DFT results

HSE06 run on La4Gd2O9 (C2/m) finished: average volume per atom = 16.1 Å^3/atom
HSE06 run on CaMgAl2Sn2N6 (Cm, no. 8) finished: average volume per atom = 13.3 Å^3/atom